First-principles data

At the r2SCAN meta-GGA level, a niobium-for-magnesium substitution (Nb_Mg) in cubic MgO (Fm-3m, No. 225) (remark: the spin is unsure) shows a local magnetic moment on the Nb atom in charge state 0, within its PAW sphere of 2.11 Bohr magnetons.
At the r2SCAN+rVV10 level, a niobium-for-boron substitution (Nb_B) in h-BN (P6₃/mmc, No. 194) (remark: the spin is unsure) shows a local magnetic moment on the Nb atom in charge state 0, within its PAW sphere of 1.20 Bohr magnetons and a local magnetic moment on the Nb atom in charge state -1, within its PAW sphere of 0.58 Bohr magnetons.
According to r2SCAN meta-GGA, a niobium-for-tungsten substitution (Nb_W) in monoclinic WO₃ (P2₁/c, No. 14) (remark: this charge state isn't settled) has a local magnetic moment on the Nb atom in charge state +2, within its PAW sphere of -0.02 Bohr magnetons.